When calcium tin selenide (Ca3SnSe4) (#166) (wavelength: 193) is calculated with HSE, the refractive index at 193 nm on HSE06's bands is 1.57 and the birefringence at 193 nm on HSE06's bands is 0.420.
We ran HSE on silver zirconium fluoride (AgZrF6) (#87) (wavelength: 193) and found that its refractive index at 193 nm on HSE06's bands is 1.53 and its birefringence at 193 nm on HSE06's bands is 0.049.